At the r2SCAN+rVV10 level, Zr-site co-substituted SrZrO₃ perovskite (1 Y + 1 Ta, 8-f.u. cell) (energetically most favorable arrangement found, stress-free cell (P1̄)) (remark: not checked against measurements) shows an average bond length d_av of Sr of 2.663 angstrom, a minimum bond length around Sr of 2.442 angstrom, an effective number of nearest neighbors around Sr of 7.6, a largest deviation of Sr from its ideal lattice site of 0.22 angstrom, an average bond length d_av of Zr of 2.098 angstrom and a minimum bond length around Zr of 2.046 angstrom. According to r2SCAN+rVV10, the 8-formula-unit CaTiO₃ perovskite supercell with 2 Sr substituted for Ca and 2 Zr for Ti (SQS (one configuration), zero-stress relaxation, space group Cc) (remark: not checked against measurements) has an average bond length d_av of Sr of 2.663 angstrom, a minimum bond length around Sr of 2.548 angstrom, an effective number of nearest neighbors around Sr of 9.6, a largest deviation of Sr from its ideal lattice site of 0.21 angstrom, an average bond length d_av of Ca of 2.475 angstrom and a minimum bond length around Ca of 2.304 angstrom.